Calculated properties

When W2TiO6 (P-6m2, #187) is calculated with HSE, the calculated band gap is 0.0 eV.
When RuFe8 (I4/mmm, #139) is calculated with PBEsol+DMFT, the calculated band gap is 0.0 eV.
We ran GGA-PBEsol on Zr2VSi2 (P4/mbm) and found that its calculated band gap is 0.0 eV.
We ran r²SCAN on CoTi3Cu4 (P4mm, #99) (+3.6% [110]/[001] shear strain) and found that its calculated band gap is 0.0 eV.
We ran HSE on ordered Ru3Al2.5Ga1.5 (Pm, #6) (in the unit cell of Co6Al5Ga3) and found that its calculated band gap is 0.0 eV.
When Li9BiSb2 (Immm) is calculated with HSE, the calculated band gap is 1.0 eV.
We ran HLE17 on W2Re3S6Se4 (Cm, #8) and found that its calculated band gap is 0.0 eV.
When ScCr2AlO6 (R3, #146) (+0.8% [0001] uniaxial strain) is calculated with HSE, the calculated band gap is 4.4 eV.